Calculated properties

Formula	Space group	Case	Functional	Result
VSnS3Te	P3m1	-	optB88-vdW	DOS within ~0.4 eV of E_F 0.459 states/eV per atom; spin polarization P close to the Fermi level 66.93 %; max. atomic spin moment m_s 1.241 Bohr magnetons
Sn8Ge3Si5	No. 6	As atom occupying a Si lattice site (As_Si) (site 3 of 5), 1 in 10	HSE12s	DOS within ~0.4 eV of E_F 0.112 states/eV per atom